Computed values

gamma-silicon nitride
functional: non-SCC DFTB (tight binding)
total-energy difference E − E_I$\bar{4}$3d: 708.5 meV/atom